First-principles data

| crystal | symmetry | case | functional | remark | electron affinity (EA) [eV] | experiment |
|---|---|---|---|---|---|---|
| HfSe2 | P21/c, #14 | (001) face, 9.9 Å film | r2SCAN | - | 4.24 | - |
| wurtzite ZnSe | - | (10-10) face, 3.4 Å film | PBEsol | - | 3.44 | ZnSe (F-43m): electron affinity 4.09 eV (300 K) |
| ZnMgBr4 | C2/m, #12 | nanosheet, 3 layers | LDA | - | 4.07 | - |
| Pb2SSe | R-3m, #166 | (11-20) face, 10.8 Å film | PBE0@PBE | - | 3.93 | - |
| ZnCd2S2Se | Imm2, #44 | (010) face, 12.2 Å film | PBEsol | - | 4.32 | - |
| Sn3SSe5 | Cm, #8 | nanosheet, 4 layers | r²SCAN+rVV10 | doubtful | 5.22 | - |
| Zn4S3Se | Cm | (010) surface, 7.7 Å film | PBEsol | - | 3.53 | - |
| Cd3MgO4 | Amm2, #38 | (010) face, 8.7 Å film | optB88-vdW | - | 5.56 | - |
| NaCl-type SrS | - | (001) face, 12.1 Å film | LDA | - | 2.05 | - |
| Al2SeS | Pmn21, #31 | (100) face, 3.7 Å film | PBE | - | 3.41 | - |
| InS | P63/mmc, #194 | nanosheet, 1 layer | LDA | - | 4.66 | - |
| wurtzite ZnTe | P63mc, #186 | (10-10) face, 3.8 Å film | PW91 | - | 3.40 | ZnTe (cubic, F-43m): electron affinity 3.53 eV (298 K) |
| Pb2CdS2Se | P-3m1 | (10-10) surface, 14.2 Å film | PBEsol | - | 4.09 | - |
| PbGeO4 | - | (010)-cut slab, about 10 Å thick ({110} on the underlying tetragonal axes) | rev-vdW-DF2 | - | 7.26 | - |
| zinc-blende SnC | F-43m, #216 | (110) face, 3.6 Å film, hydrogen-capped | PBEsol | - | 2.05 | - |
| MoWSe4 | - | nanosheet | PW91 | - | 3.58 | - |
| InSb | - | (110)-cut slab, about 9 Å thick, with P for the outermost Sb | PBE | - | 4.41 | - |
| Pb3GeI8 | - | nanosheet | HSE06 | - | 3.60 | - |
| α-MoO3 | - | nanosheet, 2 layers | PBE | - | 6.74 | MoO3 (Pnma): electron affinity 6.4 eV |
| A-type Lu2O3 | P-3m1 | (10-11) surface, 10.9 Å film | revPBE+D3 | - | 1.22 | Lu2O3 (Ia-3): electron affinity 2 eV |
| hexagonal GeO2 | - | (0001) face, 9.6 Å film | r2SCAN | - | 4.80 | - |
| Al2NP | R3m, #160 | (11-20) face, 8.6 Å film | PBE | - | 4.27 | - |
| In2O3 | Pbcn, #60 | (100) face, 15.9 Å film | HSE06@PBE | - | 4.67 | In2O3 (Ia-3): electron affinity 4.3 eV |
| cassiterite (SnO2) | - | (100) face, 4.8 Å film | HSE06@PBE | - | 6.08 | SnO2 (P42/mnm): electron affinity 4.8 eV |
| MgZrN2 | R-3m | (11-20) surface, 9.7 Å film | HSE06 | - | 2.18 | - |
| low quartz (SiO2) | - | (0001) face, 18.4 Å film | PBE+D3 | - | 4.71 | SiO2 (phase not stated): electron affinity 0.9 eV |
| WMoO6 | Pmn21 | sheet, 2 layers | PBE | - | 7.06 | - |
| stolzite (WPbO4) | - | (001) face, 8.9 Å film | MS2 | - | 4.03 | - |
| wurtzite MgTe | - | (10-10) face, 12.0 Å film | PBE+D3(BJ) | - | 3.39 | - |
| BiSbSe2Te | R3m, #160 | nanosheet, 1 layer | SCAN | - | 4.73 | - |
| HfSSe | P21/m, #11 | nanosheet, 3 layers | r²SCAN+D3(BJ) | - | 5.04 | - |
| zinc-blende CdS | F-43m | (110) surface, 12.4 Å film | HSE06 | - | 4.05 | CdS (P63mc): electron affinity 4.5 eV (approximate value) |